Calculated properties

compound  symmetry  theory  calculated E_gap [eV]
ordered Zn0.25Hg0.75Se  Amm2, orthorhombic  DFT-r2SCAN  0.0